Computed values

formula	space group	system	method	remark	result
Al4Ni3Co2Ti	P4mm	-	PBEsol+DMFT	-	largest long-lived d-shell local moment in the paramagnetic state 0.277 μB; maximum instantaneous local moment of a d shell 1.632 μB
InCo	P6/mmm	Mg_In center (site 2 of 2), substitution level 1/18	PBEsol+DMFT	-	largest long-lived d-shell local moment in the paramagnetic state 0.696 μB; maximum instantaneous local moment of a d shell 1.506 μB
ordered MnAl2.5Ga0.5	Cmmm	-	PBEsol+DMFT	-	largest long-lived d-shell local moment in the paramagnetic state 1.834 μB; maximum instantaneous local moment of a d shell 2.486 μB
Co7Ta	Fm-3m	-	PBEsol+DMFT	-	largest long-lived d-shell local moment in the paramagnetic state 0.820 μB; maximum instantaneous local moment of a d shell 1.675 μB
W2NbTiN4	Amm2	V_W^0 center (site 1 of 2), supercell of 24 atoms	PBEsol+DMFT	-	largest long-lived d-shell local moment in the paramagnetic state 0.088 μB; maximum instantaneous local moment of a d shell 1.575 μB
Pt9Fe2Sc	P4/mmm	V_Pt^0 center (site 3 of 4), supercell of 24 atoms	PBEsol+DMFT	not the ground state	largest long-lived d-shell local moment in the paramagnetic state 2.936 μB; maximum instantaneous local moment of a d shell 3.066 μB
MgCu2Zn3O6	P31m	-	PBEsol+DMFT	-	largest long-lived d-shell local moment in the paramagnetic state 0.949 μB; maximum instantaneous local moment of a d shell 0.978 μB
cubic MnRbCl3	-	V_Mn^0 center, supercell of 40 atoms	PBEsol+DMFT	-	largest long-lived d-shell local moment in the paramagnetic state 4.830 μB; maximum instantaneous local moment of a d shell 4.846 μB
Cu3Au-type SnNi3	-	Ti_Sn center, 25% Ti substitution	PBEsol+DMFT	-	largest long-lived d-shell local moment in the paramagnetic state 0.072 μB; maximum instantaneous local moment of a d shell 1.585 μB
MnAu5In	P4/mmm	neutral In vacancy, 28-atom cell	PBEsol+DMFT	-	largest long-lived d-shell local moment in the paramagnetic state 3.975 μB; maximum instantaneous local moment of a d shell 4.045 μB
TiZr4Hf3N8	Cm	Hf_Zr^0 center (site 1 of 4), supercell of 48 atoms	PBEsol+DMFT	-	largest long-lived d-shell local moment in the paramagnetic state 0.115 μB; maximum instantaneous local moment of a d shell 1.421 μB
Mn3Ru3ZnP4	P-6m2	-	PBEsol+DMFT	-	largest long-lived d-shell local moment in the paramagnetic state 2.349 μB; maximum instantaneous local moment of a d shell 2.862 μB
Ni5Ba6O15	R32	-	PBEsol+DMFT	-	largest long-lived d-shell local moment in the paramagnetic state 1.924 μB; maximum instantaneous local moment of a d shell 1.950 μB
211 MAX phase AlTa2C	-	Mn_Al center, 25% Mn substitution	PBEsol+DMFT	-	largest long-lived d-shell local moment in the paramagnetic state 0.684 μB; maximum instantaneous local moment of a d shell 2.109 μB
NbK2Cl6	P-3m1	-	PBEsol+DMFT	-	largest long-lived d-shell local moment in the paramagnetic state 0.909 μB; maximum instantaneous local moment of a d shell 1.602 μB
Heusler GaCo2Fe	-	Pd_Co center, substitution level 1/16	PBEsol+DMFT	-	largest long-lived d-shell local moment in the paramagnetic state 2.622 μB; maximum instantaneous local moment of a d shell 2.814 μB
MnCo2Ge	Fm-3m	Pt substituting for Ge, 1 in 8	PBEsol+DMFT	-	largest long-lived d-shell local moment in the paramagnetic state 3.459 μB; maximum instantaneous local moment of a d shell 3.631 μB
ZnRh2Ge	Fm-3m	-	PBEsol+DMFT	-	largest long-lived d-shell local moment in the paramagnetic state 0.059 μB; maximum instantaneous local moment of a d shell 1.126 μB; quasiparticle mass enhancement 1.085
BiMnO4	Cmmm	-	PBEsol+DMFT	-	largest long-lived d-shell local moment in the paramagnetic state 3.374 μB; maximum instantaneous local moment of a d shell 3.551 μB
infinite-layer CuCaO2	-	-	PBEsol+DMFT	-	largest long-lived d-shell local moment in the paramagnetic state 0.219 μB; maximum instantaneous local moment of a d shell 0.788 μB
Sn3Ni2RhSc3	P-62m	-	PBEsol+DMFT	-	largest long-lived d-shell local moment in the paramagnetic state 0.037 μB; maximum instantaneous local moment of a d shell 1.132 μB; quasiparticle mass enhancement 1.080
LaRhAsF	P4/nmm	-	PBEsol+DMFT	-	largest long-lived d-shell local moment in the paramagnetic state 0.112 μB; maximum instantaneous local moment of a d shell 1.216 μB; quasiparticle mass enhancement 1.111
Al2ZnCu4Mn	P4/mmm	V_Al^0 center (next to 8 Cu and 4 Mn), supercell of 32 atoms	PBEsol+DMFT	-	largest long-lived d-shell local moment in the paramagnetic state 3.242 μB; maximum instantaneous local moment of a d shell 3.431 μB
SnNi7	P-6m2	V_Ni^0 center (site 1 of 3), supercell of 24 atoms	PBEsol+DMFT	-	largest long-lived d-shell local moment in the paramagnetic state 0.327 μB; maximum instantaneous local moment of a d shell 1.047 μB
ZnPt5Co4	P4/mmm	Fe_Pt center (site 1 of 3), 10% Fe substitution	PBEsol+DMFT	-	largest long-lived d-shell local moment in the paramagnetic state 2.530 μB; maximum instantaneous local moment of a d shell 2.779 μB
Al2CaO4	P21/m	Ti_Ca center, substitution level 1/4	PBEsol+DMFT	-	largest long-lived d-shell local moment in the paramagnetic state 1.948 μB; maximum instantaneous local moment of a d shell 2.046 μB
RhNa2F6	P-31m	-	PBEsol+DMFT	-	largest long-lived d-shell local moment in the paramagnetic state 0.921 μB; maximum instantaneous local moment of a d shell 1.347 μB
Ta2O5	Cmmm	Cr_Ta center, substitution level 1/8	PBEsol+DMFT	-	largest long-lived d-shell local moment in the paramagnetic state 1.072 μB; maximum instantaneous local moment of a d shell 1.825 μB
CoPt3Al4	R3	-	PBEsol+DMFT	-	largest long-lived d-shell local moment in the paramagnetic state 0.526 μB; maximum instantaneous local moment of a d shell 1.414 μB; quasiparticle mass enhancement 1.481
Co2LaAsN	Cmcm	(100) slab, 3.7 Å thick layer	PBEsol+DMFT	-	largest long-lived d-shell local moment in the paramagnetic state 0.651 μB; maximum instantaneous local moment of a d shell 1.587 μB; quasiparticle mass enhancement 2.066
NbPt7	P-1	-	PBEsol+DMFT	-	largest long-lived d-shell local moment in the paramagnetic state 0.048 μB; maximum instantaneous local moment of a d shell 1.692 μB; quasiparticle mass enhancement 1.007
InRh2Mn	Fm-3m	Pb_In center, substitution level 1/8	PBEsol+DMFT	not the ground state	largest long-lived d-shell local moment in the paramagnetic state 4.032 μB; maximum instantaneous local moment of a d shell 4.128 μB